Simulation summary

- CuTaS2 (R3m, rhombohedral): r2SCAN density 7.90 g/cm^3, energy relative to competing phases 57 meV per atom, atomisation energy per atom 5.34 eV per atom, density of states at the Fermi level 0.02 per eV per atom
- Ti3TaSn2B4 (P-6m2, hexagonal): PBE density 7.67 g/cm^3, energy relative to competing phases 51 meV per atom, atomisation energy per atom 6.24 eV per atom, density of states at the Fermi level 0.44 per eV per atom
- CsZr2O3N (P-1, triclinic): r2SCAN+rVV10 density 4.81 g/cm^3, energy relative to competing phases 49 meV per atom, atomisation energy per atom 6.54 eV per atom
- CrWO4 (I4_1md, tetragonal): r2SCAN density 7.80 g/cm^3, energy relative to competing phases 76 meV per atom, atomisation energy per atom 6.08 eV per atom
- CsZnAs (P6_3/mmc, hexagonal): r2SCAN+rVV10 density 5.04 g/cm^3, energy relative to competing phases -76 meV per atom, atomisation energy per atom 2.41 eV per atom
- KNaPdC2 (P-3m1): r2SCAN+rVV10 density 3.05 g/cm^3, energy relative to competing phases 82 meV per atom, atomisation energy per atom 4.36 eV per atom
- orthorhombic CsPbBr3 (Pnma): r2SCAN+rVV10 density 5.23 g/cm^3, energy relative to competing phases -3 meV per atom, atomisation energy per atom 3.16 eV per atom; vs lab value: density = 4.86 g/cm³ (orthorhombic)
- La2WO6 (P-3m1): PBE density 8.13 g/cm^3, energy relative to competing phases 150 meV per atom, atomisation energy per atom 6.84 eV per atom
- U4PuN5 (Cm): r2SCAN density 14.20 g/cm^3, energy relative to competing phases 27 meV per atom, atomisation energy per atom 6.41 eV per atom, density of states at the Fermi level 0.73 per eV per atom
- TlC4O2F2 (P-1, triclinic): r2SCAN+rVV10 density 4.69 g/cm^3, energy relative to competing phases 262 meV per atom, atomisation energy per atom 5.42 eV per atom
- Ag4NiO2F (R-3m, rhombohedral): r2SCAN density 8.72 g/cm^3, energy relative to competing phases 28 meV per atom, atomisation energy per atom 3.53 eV per atom, density of states at the Fermi level 0.30 per eV per atom
- RbPd2HgTl (I-4m2, tetragonal): r2SCAN density 9.08 g/cm^3, energy relative to competing phases 123 meV per atom, atomisation energy per atom 2.43 eV per atom, density of states at the Fermi level 0.33 per eV per atom
- Hf3Ta2O11 (P-1, triclinic): r2SCAN density 9.58 g/cm^3, atomisation energy per atom 7.45 eV per atom
- RbCoO2 (C2/c, monoclinic): r2SCAN+U density 4.20 g/cm^3; vs lab value: RbCoO2 (orthorhombic, Pbca): density = 4.46 g/cm³ (powder, directly measured, not X-ray density)
- Mg3CdS4 (P-43m, cubic): r2SCAN+rVV10 density 2.82 g/cm^3, energy relative to competing phases 44 meV per atom, atomisation energy per atom 3.81 eV per atom
- Ca2LuRuO6 (P4_2/n, tetragonal): r2SCAN density 5.97 g/cm^3, energy relative to competing phases 30 meV per atom, atomisation energy per atom 5.90 eV per atom